DFT results

Compound	Space group	Case	Functional	Remark	Surface energy γ [J m-2]
CaAg2S2	#164	(10-11) surface plane, 9.5 Å thin film	SevenNet-0 (machine-learned potential)	-	0.28
LaRhSn	#189	(10-10) surface plane, 19.3 Å thin film	N12	doubtful: it includes the strain energy of another functional's geometry	1.19
Fe7Co2	#164	(10-10) surface plane, 6.9 Å thin film	r²SCAN	-	2.81
NaPoSe2	#141	(101) surface plane, 16.0 Å thin film	PBEsol	-	0.26
NiZn2Al6	#189	(10-10) surface plane, 11.9 Å thin film	LDA	doubtful: it includes the strain energy of another functional's geometry	1.27
NiCu5	#164	(11-20) surface plane, 6.3 Å thin film	r²SCAN	-	1.96
TiCu2	Cmcm	(100) surface, 15.7 Å film	PBEsol	-	2.41
SnTe2	#205	(110) surface plane, 7.9 Å thin film	vdW-DF3-opt2	doubtful: it includes the strain energy of another functional's geometry	0.31
Ag8In	#139	(001) surface plane, 8.3 Å thin film	PBEsol	-	1.09
Mg5Rh6Sn	#65	(010) surface plane, 19.7 Å thin film	HISS	doubtful: it includes the strain energy of another functional's geometry	1.78
NaNiO2	#14	(010) surface plane, 7.5 Å thin film	PBEsol	-	1.09
In4GaAs3Sb2	#8	(010) surface plane, 4.4 Å thin film	PET-OMAD-S+D3(BJ) (machine-learned potential)	-	0.64